Calculated properties

Q: What does r2SCAN meta-GGA give for the point defect As_La in cubic lanthanum oxide in Ia-3, cubic (lattice site of multiplicity 8 and Wyckoff letter a, bonded to 6 O, bond lengths averaging 2.45 Å)?
A: The distance from the As atom to its nearest neighbour, O (charge +2) is 1.70 Å, the displacement of the As atom from the lattice site (charge +2) is 0.64 Å, the distance from the As atom to its nearest neighbour, O (charge 0) is 1.82 Å and the displacement of the As atom from the lattice site (charge 0) is 0.54 Å.